| Crystal | Space group | Theory | Result |
|---|---|---|---|
| orthorhombic Sm$_3$Si$_2$O$_8$Cl | Pnma, #62 | DFT-r2SCAN | mean Sm Bader volume 15.3 Å^3; mean Si Bader volume 2.8 Å^3; mean O Bader volume 15.0 Å^3; mean Cl Bader volume 26.4 Å^3 |
| Sr2CaMg9 | R-3m | DFT-r2SCAN | mean Sr Bader volume 24.1 Å^3; mean Ca Bader volume 19.1 Å^3; mean Mg Bader volume 31.1 Å^3 |
| Ba5I2O12 | Pnma | DFT-r2SCAN | mean Ba Bader volume 23.5 Å^3; mean I Bader volume 8.3 Å^3; mean O Bader volume 14.7 Å^3 |
| HoNi9In2 | P4/mbm | DFT-r2SCAN | mean Ho Bader volume 15.3 Å^3; mean Ni Bader volume 12.5 Å^3; mean In Bader volume 16.1 Å^3 |
| tetragonal Ta-Rh-Ir-Ga compound TaRhIrGa | I$\bar{4}$m2, #119 | DFT-r2SCAN | mean Ta Bader volume 12.3 Å^3; mean Rh Bader volume 16.1 Å^3; mean Ir Bader volume 19.1 Å^3; mean Ga Bader volume 11.8 Å^3 |
| cubic tin(IV) selenite (Sn(SeO$_3$)$_2$) | Pa$\bar{3}$, #205 | DFT-r2SCAN | mean Sn Bader volume 9.7 Å^3; mean Se Bader volume 16.9 Å^3; mean O Bader volume 15.9 Å^3 |
| V4Mn5Si | P4/mmm | DFT-r2SCAN | mean V Bader volume 11.6 Å^3; mean Mn Bader volume 14.0 Å^3; mean Si Bader volume 14.2 Å^3 |
| tetragonal Ir2TbGe2 | P4/nmm, #129 | DFT-r2SCAN | mean Tb Bader volume 16.4 Å^3; mean Ir Bader volume 21.9 Å^3; mean Ge Bader volume 14.2 Å^3 |
| tetragonal RbSrBrCl$_2$ | P4/mbm, #127 | r2SCAN+rVV10 | mean Rb Bader volume 31.9 Å^3; mean Sr Bader volume 18.3 Å^3; mean Br Bader volume 46.4 Å^3; mean Cl Bader volume 37.4 Å^3 |
| triclinic SrMgCr(PO$_4$)$_2$ | P$\bar{1}$, #2 | r2SCAN+U | mean Sr Bader volume 17.0 Å^3; mean Mg Bader volume 5.1 Å^3; mean Cr Bader volume 10.2 Å^3; mean P Bader volume 2.8 Å^3; mean O Bader volume 14.6 Å^3 |
| tetragonal Mg-Ir-Pt-Sn compound Mg$_2$Ir$_3$PtSn$_4$ | P$\bar{4}$m2, #115 | DFT-r2SCAN | mean Mg Bader volume 7.9 Å^3; mean Pt Bader volume 23.5 Å^3; mean Ir Bader volume 28.2 Å^3; mean Sn Bader volume 20.1 Å^3 |
| monoclinic nickel platinum selenide (NiPtSe$_4$) | P2/m, #10 | r2SCAN+rVV10 | mean Ni Bader volume 10.8 Å^3; mean Pt Bader volume 17.7 Å^3; mean Se Bader volume 22.1 Å^3 |